ordered Sn$_{0.1}$Ge$_{0.9}$ [No. 8] by GFN1-xTB (tight binding) -> DOS within ~0.4 eV of E$_F$ 0.077 states/eV per atom
GeSb2Se2Te2 [R3m] by rev-vdW-DF2 (remark: doubtful: the gap is so narrow that the bands may be inverted) -> CBM effective mass 0.12 m_e
Al$_4$AsP$_2$Sb [No. 8] by PET-OMat-S (machine-learned potential) -> atomic volume 23.6 Å³/atom
ZnCaO$_2$(11-20) surface [No. 166], film thickness 4.8 Å by DFT (PBEsol) -> calculated lowest direct bandgap 1.177 eV
ordered In$_{0.5}$Ga$_{0.5}$S [No. 160], free-standing 2D crystal, 2 ML by DFT (PBEsol) (remark: doubtful) -> CBM depth below vacuum 4.33 eV
ZnMg$_3$N [No. 166], neutral N antisite on the Zn site, 40-atom simulation cell, with respect to the elemental phases by DFT (PBE) (remark: doubtful) -> formation enthalpy 0.02 eV
CdGeN$_2$ (cadmium germanium nitride) [No. 156], (11-20) face, film thickness 6.6 Å by DFT (PBEsol) -> E$_{surf}$ 0.76 J m-2
FeTiSb$_4$ [No. 97] by WC -> net spin moment 0.39 μ_B/atom
PbSn$_3$S$_4$ [No. 221] by r2SCAN meta-GGA (remark: doubtful: the cell and its end members may not have kept one structure) -> mixing energy relative to PbS and SnS in the Fm-3m structure 6.653 meV/atom
Al$_3$Ag$_2$, thin (001)-oriented layer, ~10 Å thick, indexed on the ordered crystal's axes, outermost Al replaced by Sn by r2SCAN meta-GGA -> E$_{vac}$ − E$_F$ 4.28 eV
Th2SeS5 [Pm] by r2SCAN+D3(BJ) -> average interlayer distance d 9.276 angstrom
ordered AlP$_{0.5}$As$_{0.5}$ [No. 160] by revPBE -> calculated band gap 1.43 eV